The Ge–O complex (Ge_Zr–O_i) in monoclinic zirconium dioxide (space group P21/c) (charge +2, at a 3-fold site of O, C1 symmetry, local vibrational mode: the 2nd highest of 2, mainly a stretch of O-O) was studied in r2SCAN (remark: may lie within the host's longitudinal optical band), where its kinetic-energy weight of the mode on the defect O more distant from its closest O equals 0.50 and its fraction of the mode's kinetic energy on one O atom 1.49 Å from the defect O atom equals 0.48. Within PBEsol ΔSCF on r2SCAN+rVV10 geometries, a Zn atom (in C2H5Zn; bonded to C, and to 3 Pd of the surface) of the adsorbed product of the step ZnEt2 → ZnEt* + Et* on pristine Pd(111) (θ = 0.95 nm⁻²) (remark: not checked against measurements; the product may have lower forms) is found to have a work-function-corrected Zn 2p3/2 core-level shift relative to Zn bonded to 2 C in gaseous ZnEt2 (adsorbate-free surface Φ added) of -2.25 eV. Within transition-state theory on r2SCAN+rVV10, one N2 molecule in Na2Si2O5 glass (at one cell's bottleneck, in a ring of 4 Na, 3 Si and 7 O atoms, centred 1.28 Å from the nearest atom of the undisturbed glass, closest contact N to Na 2.48 Å) (remark: not checked against measurements; a learned potential made the glass; bonds of the glass change; a lower path may be missing; uncertain by an order of magnitude or more; a real film may be far more permeable) is found to have a log10 of that cell's dilute-gas permeability in mol/(m s Pa) at 25 °C of -40.0, a log10 of that cell's dilute-gas permeability in mol/(m s Pa) at 200 °C of -30.9 and a log10 of that cell's dilute-gas permeability in mol/(m s Pa) at 400 °C of -26.1. The Mg–O complex (MgSi–OC) in 4H-silicon carbide (4H polytype, charge -1, spin 1/2, on the hexagonal site of C and the quasi-cubic site of Si, about Cs symmetry, nucleus: C with 4 Si at 1.88 to 1.90 Å, 4.45 Å from the atom with the most spin) was studied in DD-PBE0 on HSE06 geometries, where its isotropic HFCC for ¹³C equals 28.4 MHz, its b(¹³C) (where A∥ = a + 2b) equals 1.95 MHz and its Voronoi spin population of the atom equals 0.022 electrons. carbon on the oxygen site with added hydrogen near the interface of a-Al2O3 on a-InGa3Zn2O8 (depth in a-InGa3Zn2O8 = 5.9 Å, relative to interface 1) was studied in HISS (remark: one site in one model; a metastable level in HSE06; the glass itself may hold the carrier; the same calculation in HSE06 missed its lab check), where its defect level (+2/+1) above E_V of a-InGa3Zn2O8 equals 2.99 eV. A Cd-for-Zn substitution (CdZn) in ordered Mg0.5Zn0.5Se (space group P-4m2) (ordered structure, atoms exchanged with the bulk elements) was studied in HSE06 (remark: not checked against measurements), where its formation energy ΔE_f with the Fermi level at the center of the bandgap equals 0.32 eV, its thermodynamically stable charge state at E_F = E_VBM + E_g/2 equals 0.00 e and its ΔE_f(q = 0) with the Fermi energy at the VBM equals 0.32 eV. Within RPBE//rev-vdW-DF2, adsorbed Cl atom on the Si-terminated (011) surface of PtSi (cell axes b < a < c) carrying 10.1 preadsorbed Si per nm² (1.58 nm² surface supercell) (remark: the same calculation in rev-vdW-DF2 missed its lab check on clean surfaces) is found to have a ΔE_ads (negative for stable adsorption) of -3.42 eV and a change in adsorption energy relative to the clean surface (positive = weaker binding) of 0.06 eV. (001)-oriented polar orthorhombic Hf0.5Zr0.5O2 (space group Pca2_1) between short-circuited oxygen-terminated RuO2(100) electrodes (8 cation planes thick, ordered alloy, rutile RuO2 strained to fit the film, abrupt single-domain model, polarization counted from cubic fluorite, with 1/2 O added and 1/2 H added for each outermost cation at its top interface, polarized toward the top interface) was studied in PBEsol on r2SCAN+rVV10 geometries (remark: the same calculation in HSE06 missed its lab check; sensitive to spin), where its electron barrier Φ_e at the interface with negative bound polarization charge equals 3.22 eV, its electron barrier height for polarization directed toward the interface equals 3.35 eV, its hole barrier height for polarization directed away from the interface equals 0.87 eV and its φ_Bp at the interface where P points from the film into the electrode equals 0.74 eV.